formula  space group  functional  E_mix (ref. Ba2H3Br and Sr2H3Br, both P-3m1) [meV/atom]
Ba3SrH6Br2  Cm  optPBE-vdW  5.948